First-principles data

Crystal	Symmetry	Case	Theory	Typical spacing from one niobium atom to the closest other niobium atom [Å]	Typical shortest Nb–Ir distance for each Nb atom [Å]	Typical spacing from one iridium atom to the closest other iridium atom [Å]
cubic iridium	Fm-3m, No. 225	random substitution of iridium by niobium, defect-to-lattice-site ratio 12.0:100	GGA-PBEsol	2.91	2.66	2.69